Si: the Si(001) surface with 1 Al and 2 O added, structure 64e0a4 by DFT-r2SCAN -> ΔE vs. initial structure -2.55 eV